Relaxed structures from a DFT study of interstitial N at the coincidence interface of Si-terminated NiSi2(111) with N-terminated TiN(111)

They can include metastable forms and reference structures, such as a clean host or a free molecule. Learned potentials proposed many of the starting structures, and made any amorphous part.

A slab (N49Ni36Si72Ti36), relaxed in r2SCAN with the first 45 atoms held:
193
Lattice="9.52 3.2978 0 -7.616 6.5957 0 0 0 37.05" pbc="T T F"
Ti 0.306 1.656 12.431
Ti 2.287 3.661 12.417
Ti -0.454 4.377 12.404
Ti -3.348 4.911 12.533
Ti 3.202 8.759 12.548
Ti -2.504 2.222 12.554
Ti 5.094 3.204 12.62
Ti 4.212 5.913 12.556
Ti 1.45 6.527 12.563
Ti -1.447 7.036 12.591
Ti -4.405 7.54 12.559
Ti 0.417 9.352 12.62
N 1.895 2.041 13.598
N -0.888 2.814 13.59
N 1.159 4.834 13.589
N 6.697 3.858 13.659
N -1.688 5.34 13.724
N 0.177 7.631 13.656
N -2.803 8.081 13.655
N 0.099 0.089 13.759
N -3.789 3.319 13.809
N 3.753 4.257 13.755
N -4.71 5.871 13.808
N 3.059 7.093 13.819
Si -4.98 4.329 14.694
Si 1.004 1.163 14.906
Si -1.187 4.036 14.895
Si 2.369 4.491 14.895
Si 6.536 4.207 15.338
Si 0.58 7.601 15.334
Si -3.011 7.752 15.336
Ni -3.132 3.182 15.876
Ni -4.908 6.486 15.88
Ni 2.627 6.594 15.879
Ni 0.74 3.223 16.095
Ni 8.427 3.162 16.114
Ni 4.562 3.312 16.117
Ni -1.251 6.493 16.138
Si -1.142 2.089 16.631
Si 2.664 2.154 16.641
Si 0.696 5.419 16.644
Si -3.08 5.336 16.718
Si 4.481 5.473 16.72
Si -1.163 8.72 16.693
Si 2.723 8.744 16.725
N 1.996 2.124 6.501
N -0.874 2.677 6.5
N -3.728 3.229 6.519
N 6.744 3.774 6.528
N 3.9 4.327 6.516
N 1.041 4.886 6.5
N -1.82 5.434 6.512
N -4.672 5.974 6.518
N 2.944 7.082 6.52
N 0.085 7.636 6.526
N -2.762 8.175 6.526
N 1.986 9.821 6.516
Ti -1.184 1.028 7.331
Ti 3.579 2.681 7.33
Ti 0.72 3.23 7.297
Ti -2.134 3.782 7.318
Ti -4.991 4.329 7.335
Ti 5.485 4.878 7.342
Ti 2.627 5.426 7.322
Ti -0.233 5.98 7.326
Ti -3.09 6.533 7.337
Ti -5.947 7.078 7.322
Ti 1.67 8.173 7.342
Ti -1.183 8.726 7.362
N 0.393 1.575 8.839
N 2.318 3.772 8.839
N -0.547 4.34 8.835
N 5.162 3.218 8.886
N -3.403 4.881 8.879
N -6.265 5.429 8.883
N 7.048 5.429 8.867
N 4.211 5.973 8.883
N 1.366 6.543 8.866
N -1.489 7.083 8.881
N -4.349 7.61 8.865
N 0.394 9.285 8.886
Ti 1.992 2.111 9.978
Ti -0.881 2.685 9.973
Ti 3.898 4.327 10.013
Ti 1.054 4.89 9.973
Ti -1.818 5.434 9.998
Ti -4.673 5.966 10.036
Ti -7.534 6.525 10.014
Ti 5.785 6.53 10.035
Ti 2.951 7.086 10.043
Ti 6.732 3.783 10.066
Ti 0.102 7.642 10.062
Ti -2.766 8.159 10.06
N 0.719 3.228 11.178
N -2.138 3.797 11.239
N 2.64 5.42 11.249
N -5.958 7.066 11.249
N 3.586 2.629 11.268
N -4.992 4.328 11.297
N 8.289 4.347 11.269
N 5.463 4.866 11.301
N -0.192 6.013 11.258
N -3.068 6.52 11.29
N 1.669 8.198 11.3
N -1.183 8.73 11.346
Si -3.106 3.208 18.186
Si -4.944 6.489 18.189
Si 2.654 6.559 18.192
Si 0.74 3.219 18.308
Si 8.408 3.227 18.322
Si 4.514 3.266 18.324
Si -1.186 6.471 18.339
Ni -1.207 2.136 19.035
Ni 2.649 2.074 19.04
Ni 0.776 5.447 19.037
Ni -1.168 8.723 19.02
Ni -3.09 5.377 19.089
Ni 4.526 5.456 19.091
Ni 2.683 8.726 19.095
Si 0.723 1.038 19.812
Si -1.148 4.323 19.798
Si 2.64 4.302 19.795
Si 6.436 4.327 19.812
Si -3.064 7.597 19.806
Si 0.748 7.632 19.803
Si -4.977 4.321 19.859
Si -1.178 2.129 21.373
Si 2.644 2.101 21.374
Si -3.083 5.402 21.395
Si 0.754 5.419 21.366
Si 4.554 5.432 21.397
Si -1.165 8.721 21.366
Si 2.645 8.724 21.401
Ni 0.713 1.04 22.149
Ni -1.145 4.33 22.121
Ni 2.652 4.294 22.118
Ni 6.458 4.315 22.15
Ni -3.057 7.608 22.13
Ni 0.724 7.618 22.127
Ni -4.985 4.323 22.183
Si -3.047 3.22 22.909
Si 4.573 3.219 22.921
Si -4.997 6.545 22.913
Si -1.167 6.496 22.944
Si 2.625 6.504 22.897
Si 0.731 3.225 22.951
Si 8.351 3.22 22.952
Si -4.993 4.343 24.483
Si -1.151 4.253 24.54
Si 2.662 4.306 24.463
Si -3.064 7.626 24.463
Si 0.705 7.581 24.465
Si 0.639 1.083 24.582
Si 6.542 4.351 24.564
Ni 8.354 3.112 25.238
Ni 4.584 3.216 25.21
Ni -3.1 3.26 25.162
Ni 0.794 3.278 25.248
Ni -1.193 6.496 25.249
Ni 2.609 6.504 25.177
Ni -4.981 6.568 25.181
Si 4.543 5.434 25.929
Si 2.66 2.152 26.011
Si -3.106 5.415 26.016
Si 2.673 8.693 25.989
Si 0.723 5.431 26.059
Si -1.182 8.698 26.053
Ni -1.15 2.064 26.535
Si -3.028 3.191 27.463
Si 2.595 6.471 27.542
Si -4.976 6.581 27.501
Si 0.646 3.172 27.622
Si 4.499 3.226 27.573
Si 8.368 3.193 27.564
Si -1.222 6.552 27.602
Ni 4.533 5.474 28.13
Ni 2.736 8.617 28.229
Ni 2.644 2.162 28.296
Ni -3.107 5.395 28.297
Ni 0.677 5.42 28.355
Ni -1.218 8.749 28.362
Ni 0.47 1.086 28.712
Si -1.398 2.137 28.991
Si 2.663 4.392 29.107
Si -1.223 4.471 29.139
Si -3.107 7.581 29.131
Si 0.701 7.628 29.081
Si -4.792 4.236 29.364
Si 6.112 4.242 29.381
N -5.816 5.511 30.071
Si -5.371 7.341 30.259
Si 1.986 9.277 30.374
Si 4.386 5.37 30.564
